At the r2SCAN level, Pd₆ScSb₂ in C2/m, #12 shows a stiffness coefficient c44 of 44.1 GPa, a stiffness coefficient c55 of 23.8 GPa, a stiffness coefficient c66 of 37.7 GPa, a stiffness coefficient c15 of 7.9 GPa, a stiffness coefficient c25 of 3.5 GPa and a stiffness coefficient c35 of -16.0 GPa.

According to r2SCAN, Zn₂Sb in C2/m, #12 has a density of electronic states at εF of 0.32 per eV per atom.

At the r2SCAN level, dinickel boride in C2/m, #12 shows a mean Bader effective charge QB of Ni of 0.10 e and a mean Bader effective charge QB of B of -0.21 e.

At the r²SCAN+rVV10 level, ZrP₂O₆F₂ in P3̄m1, #164 shows a VB1–VB2 splitting of 0.35 eV.